formula & space group & system & functional & remark & result \\
\hline
pristine NiAl(110) & - & F atom (bonded to Al of the surface) of reacted SF4 (split into S (on Al and Ni), 2 × F (on Al and Ni) and 2 × F (on Al)), coverage 1.08 per nm² & r2SCAN ΔSCF on r2SCAN+rVV10 geometries & its lab check passed, but had no case like this; other products may be lower & F 1s binding energy (referenced to the Fermi level, calibrated to one measured line) 684.06 eV \\
Si(001)/SiO2 interface & - & Si dangling bond (backed by three Si, a model of the Pb1 centre) with added F near the interface, 0.7 Å into the Si from interface 2 & r²SCAN & one site in one model; the site was built around H, so may be tight; a lower structure may be missing; not checked against measurements & binding energy Eb (> 0 if bound) with respect to the F interstitial 7.0 Å deep in Si, for EF at the Si VBM 2.62 eV; energy required to move the bound F to an interstitial site 7.0 Å into the Si when the Fermi level lies at mid-gap of Si 3.00 eV; F binding energy referenced to an interstitial site 7.0 Å inside the Si (Fermi energy at the CBM of Si, positive if favorable) 2.99 eV \\
cubic zinc-blende Al0.83Sc0.17N with 16.7% of the cations substituted by Lu & - & stress-free, one quasi-random Al32Sc8Lu8N48 cell & HSE06 on r2SCAN+rVV10 geometries & not checked against measurements & E_VBM − E_VBM(wurtzite), aligned at the anions -0.03 eV; LUMO level relative to the wurtzite phase's LUMO, aligned at the anions -0.66 eV \\
amorphous 10:1:1 indium-gallium-zinc oxide & - & 12 O atoms (those within 4 Å of the defect) at interstitial H (charge -1; as H on metal; nearest metals In at 1.9 Å, In at 2.2 Å, In at 2.6 Å, In at 3.2 Å and In at 3.3 Å) & r²SCAN & not checked against measurements; a learned potential made the glass; usually not the lowest form at this charge; without the cell's charged background, about 0.2 eV higher per unit of positive charge & mean O 1s binding energy shift in the initial-state approximation, relative to the same atoms without the defect -0.08 eV \\
gaseous C2H5I & - & name: iodoethane & ωB97M-V//ωB97X-D3(BJ) & not checked against measurements; spin-contaminated & vertical detachment energy of the anion (weakly bound fragments) 3.06 eV \\
F at the Σ5 (210)[001] symmetric tilt grain boundary in fcc Cu & - & one solute atom per 0.86 nm² & r²SCAN & this method missed its lab check & minimum segregation energy over all sites, relative to a substitutional site in bulk Cu (negative if bound) -1.12 eV \\
amorphous Ga-Zn-O with Ga:Zn = 1:1 & - & Zn atom (neighbours O at 1.88, 1.89 and 1.96 Å; nearest metal Ga at 2.89 Å; 3.06 Å from the defect) at an O vacancy (charge +2; the missing O was bonded to 2 Ga and 2 Zn; nearest metals Ga at 2.5 Å, Zn at 2.6 Å, Zn at 3.0 Å, Ga at 3.1 Å and Zn at 3.1 Å) & HSE06 ΔSCF on r2SCAN geometries & not checked against measurements; a learned potential made the glass; without the cell's charged background, about 0.2 eV higher per unit of positive charge & ΔEB(Zn 2p) with respect to the pristine-film Zn average 1.28 eV \\
gas-phase reaction CH2F2 → CH2F + F & - & - & CCSD(T)//PBE0-D3(BJ) & - & bond dissociation enthalpy at 298 K 494.5 kJ mol⁻¹ \\
the aqueous cleavage of the Si-O bond of Si(CH3)3-OSi(OH)3 (a cluster model of a silylated oxide or low-k film) by NH2OH (by its O) & - & 3 further explicit waters, etchant at 1 mol/L, direct path with no adduct & r2SCAN-D4/SMD//B3LYP-D4 & this method missed its lab check; a lower path may exist & ΔG‡ at 25 °C (maximum rise in G from the reactants or any prior minimum) 116.7 kJ mol⁻¹; per-bond log10 TST rate (rate in s⁻¹) for 1 M etchant at T = 25 °C -7.6 \\
tetragonal Al-Ta compound Al3Ta & I4/mmm & stoichiometric crystal, D022 structure & PBEsol + transition-state theory with r2SCAN vibrations & the same calculation in r2SCAN missed its lab check on diffusion in compounds; a lower path may exist & Ea(Df.u., ∥ c, 300 °C) for net transport of whole formula units, non-tracer 4.39 eV; log10 Dc of whole formula units (Dc in cm²/s, net transport along c, not tracer) at 100 °C -58.6; log10 Dc of whole formula units (Dc in cm²/s, net transport along c, not tracer) at 300 °C -37.9; log10 Dc of whole formula units (Dc in cm²/s, net transport along c, not tracer) at 400 °C -32.2 \\
gaseous MoCl5(NMe3) & - & name: pentachloro(trimethylamine)molybdenum & ωB97M-V//ωB97X-D3(BJ) & - & Mo-centred 4d character of the orbital holding the additional electron in the structurally relaxed anion 66 %; Cl-centred 3p character of the orbital holding the additional electron in the structurally relaxed anion 31 %; root-mean-square radius of the excess electron's orbital at the optimized anion geometry 1.7 Å \\
acac adsorbed on Al/Sc-terminated Al3Sc(111) & - & acac: acetylacetonate & optB88-vdW//rev-vdW-DF2 & the same calculation in rev-vdW-DF2 missed its lab check & formation energy (gas-phase references: CH4, H2O, H2) 2.64 eV \\
monoclinic WO3 (tungsten oxide) & P21/c & substitutional ruthenium impurity at the tungsten site & DD-RSH-CAM & a charge may not be stable & highest stable charge state 2 e \\
slab model of the orthorhombic Pca21 HfO2 (001) surface (free-standing, 2 cation layers) & - & polar axis c, 1×2 cell, with 1 × (O²⁻ added on the positive face and O²⁻ taken off on the negative face) per 52 Å² cell, faces named by its polarization as cut & one-shot HSE06 on r2SCAN+rVV10 orbitals and geometries & not checked against measurements; the film left that phase as it relaxed, and what it became depends on the search; the k-mesh can miss a band edge & ionization energy at the positive polar face 8.94 eV; ionization energy of the negative polar surface 8.94 eV; P+ surface electron affinity 3.31 eV; electron affinity of the negative polar surface 3.31 eV; calculated energy band gap (counting any surface states) 5.63 eV \\
dissociation of MoClBr2 into MoBr2 and Cl in the gas phase & - & - & B2GP-PLYP-D3(BJ)//ωB97X-D3(BJ) & not checked against measurements & dissociation energy at 0 K 3.98 eV \\
amorphous In-Ga-Zn oxide (In:Ga:Zn = 1:2:1) & - & In atom (bonded to 6 O at 2.08 to 2.37 Å), defect-free, quenched sample 1 & LAK on r2SCAN geometries & such values missed their lab check, which had only other elements; a learned potential made the glass & ¹¹⁵In C_Q 225 MHz \\
gaseous ReBr2 & - & name: rhenium dibromide & binary-encounter-Bethe (BEB) theory on Hartree-Fock orbitals with an ωB97M-V threshold & not checked against measurements; Hartree-Fock's electronic state may differ from DFT's & total electron ionization cross section at 70 eV 12.9 Å²; total electron ionization cross section at 100 eV 12.2 Å²; total electron ionization cross section at 200 eV 9.28 Å²; total electron ionization cross section at 500 eV 5.30 Å²; total electron ionization cross section at 1000 eV 3.18 Å² \\
H2SO4-induced B–O bond rupture in aqueous solution for the borosilicate glass model B(OH)2-OSi(OH)3 & - & 3 further explicit waters, etchant at 1 mol/L, its parts already together, associative path & ωB97M-V/SMD//B3LYP-D4 & this method missed its lab check & free energy of the product complex with respect to the isolated reactants at 25 °C 37.7 kJ mol⁻¹ \\
adsorbate-free Ru(0001) & - & band of the symmetric B-Cl stretch of Cl bonded to B and Ru (mixed with the motion of the slab's own bonds; skeletal bend at Ru bonded to B, Cl and 9 Ru; one mode per cell) at the reacting site after the step BCl3 → BCl2* + Cl*, 1.0 nm² cell & PBEsol & such values missed their lab check in r2SCAN+rVV10; the product may have lower forms & harmonic frequency 309 cm^-1 \\
pre-abstraction complex for YCl3 + SiH3 → YCl2 + SiH3Cl (gas phase) & - & doublet & ωB97X-D3(BJ) & - & S − ΣS(free reactants) at 298 K, 1 bar -115.8 J/(mol K); additional inter-reactant Y–Si bond distance 3.05 Å; Mayer bond order of the additional Y–Si bond between the two reactants 0.35; Hirshfeld charge of the first reactant fragment -0.17 e; fragment spin population of reactant 1 0.32 \\
the reaction Ir(acac)3* + H* → Ir(acac)2* + Hacac* on Si-terminated IrSi(011) (axes b < a < c) & - & Hacac: acetylacetone (enol), acac: acetylacetonate & harmonic transition-state theory on rev-vdW-DF2 & this method missed its lab check on barriers; only an estimate, as no saddle converged & log10 of the site-normalized forward rate constant in s⁻¹ at unit coverages, 200 °C -6.0; log10 of the site-normalized forward rate constant in s⁻¹ at unit coverages, 300 °C -2.6; log10 of the site-normalized forward rate constant in s⁻¹ at unit coverages, 400 °C -0.1; log10(k_rev/s⁻¹) at 300 °C, per site at unit coverages -28.5 \\
beta-Si3N4 & - & interstitial hydrogen, net spin 0 μB at charge +1 and 1 μB at charge 0, in a metastable form at charge +1 & r²SCAN & one charge is never the lowest (negative U) & total mass-weighted distortion ΔQ (+1/0) 1.92 amu^½ Å; peak atomic displacement for the +1/0 charge-state pair 1.17 Å \\
gaseous B(nPr)3 & - & - & PBE0-D3(BJ) & - & permanent dipole moment 0.30 D; ε_HOMO -7.77 eV; calculated E_gap (HOMO-LUMO) 7.46 eV; zero-point energy (ZPE) 749.5 kJ mol⁻¹; S°_298 485 J/(mol K); harmonic wavenumber of the most intense infrared absorption 3109 cm^-1 \\
amorphous Ga-Zn-O with Ga:Zn = 1:2 & - & nearest metal to an H on metal at interstitial H (charge -1) & HSE06 on r2SCAN geometries & such values missed their lab check; a learned potential made the glass; some sites include a lasting rearrangement of the glass; most sites probably have a lower form & magnitude of the ⁶⁷Zn quadrupole coupling constant C_Q, averaged over 6 sites where the metal is Zn 22.2 MHz; minimum absolute nuclear quadrupole coupling constant C_Q of zinc-67 among 6 sites where that atom is zinc 17.2 MHz; 6-site maximum of the magnitude of C_Q = eQV_zz/h for Zn-67 where the atom in question is Zn 26.5 MHz; site-to-site variation in the absolute ⁶⁷Zn quadrupole coupling constant C_Q (1σ, 6 zinc sites) 4.0 MHz \\